Calculated properties

| Crystal | Space group | Method | Remark | Result |
|---|---|---|---|---|
| hexagonal BiGaO3 | P63/mmc | vdW-DF2 | - | Debye characteristic temperature from elastic data 307.1 K |
| FeTaO2Se2 | Cmmm | LDA | not the ground state; doubtful: it includes the strain energy of another functional's geometry | formation energy from the elements -1.4 eV per atom |